PBEsol predicts that NbNiSi (001) [Pnma, #62] (3.5 Å slab) has a surface energy of 2.7 J/m2.
PBEsol+DMFT gives a Zn<sub>Cr</sub><sup>×</sup> center in MnZnCr<sub>4</sub>S<sub>8</sub> [F-43m, #216] (supercell size: 28 atoms) a largest lasting moment of a d shell in the paramagnet of 4.595 μB and a largest instantaneous moment of a d shell of 4.645 μB.
When bulk Cs2AgBiCl6 (elpasolite (double perovskite), Fm-3m) is measured, the band gap is 2.77 eV (powder, indirect). HSE06 gives Cs<sub>2</sub>AgBiCl<sub>6</sub> (100) [I4/m, #87] (15.1 Å slab) a computed band gap of 2.8 eV.
OFR2 gives a thin (001)-oriented layer of ZrTi<sub>3</sub>Nb<sub>3</sub> (~15 Å thick, indexed on the ordered crystal's axes) a density of states within about 0.2 eV of the Fermi level of 1.496 states/eV per atom.
r²SCAN predicts that Ba<sub>2</sub>AgCu [P2<sub>1</sub>/m, #11] has a lattice constant a of 6.741 Å, a lattice constant b of 4.713 Å, a lattice constant c of 9.308 Å, a density of 5.339 g/cm³, a mean distance to the nearest neighbour of 3.054 Å and a β of the conventional cell of 110.2 °.
PBEsol gives Ge<sub>2</sub>Te<sub>2</sub>S (100) [Cmc2<sub>1</sub>, #36] (3.8 Å slab) a mean distance to the nearest neighbour of 2.465 Å, a distance between the film's outermost nuclei of 2.580 Å and a shortest distance between two atoms of 2.235 Å.
LDA predicts that Ti<sub>3</sub>Al (100) [I4/mmm, #139] (7.9 Å slab) has a work function of 4.2 eV.
PBEsol gives Sc<sub>3</sub>AsTe (010) [P2<sub>1</sub>/m, #11] (3.9 Å slab) a surface energy of 1.1 J/m2.
HSE06 predicts that LaRhAsO (100) [P4/nmm, #129] (6.1 Å slab) has a density of states within about 0.2 eV of the Fermi level of 0.281 states/eV per atom.
SevenNet-l3i5 (machine-learned potential) predicts that a Pt<sub>Pd</sub> center (12-fold site) in Pd<sub>5</sub>AgSe [P4/mmm, #123] (1/20 substitution) has a substitution energy of 0.2 eV.
r²SCAN+SOC predicts that ScZrSnC [P6<sub>3</sub>mc, #186] (remark: doubtful: it includes the strain energy of another functional's geometry) has an energy of formation of -0.9 eV/atom.
HSE06 gives NiSn<sub>3</sub> (0001) [P6<sub>3</sub>/m, #176] (7.9 Å slab) (remark: doubtful) a density of states within about 0.2 eV of the Fermi level of 0.461 states/eV per atom.
PBEsol+DMFT predicts that Hf<sub>2</sub>Co<sub>12</sub>P<sub>7</sub> [P-6, #174] has a largest lasting moment of a d shell in the paramagnet of 0.431 μB and a largest instantaneous moment of a d shell of 1.444 μB.
r²SCAN gives a Nb<sub>Sn</sub> center in alpha-Sn (6.25% Nb doping) a density of states within about 0.4 eV of the Fermi level of 0.367 states/eV per atom.
PBEsol+D3(BJ) gives RbPO<sub>3</sub> (100) [P2<sub>1</sub>/c, #14] (11.9 Å slab) (remark: doubtful: it includes the strain energy of another functional's geometry) a surface energy of 0.4 J/m2.
r²SCAN predicts that a Ca<sub>Pd</sub> center in PdAl<sub>2</sub> [Fm-3m, #225] (12.5% Ca doping) has a density of states within about 0.4 eV of the Fermi level of 0.316 states/eV per atom.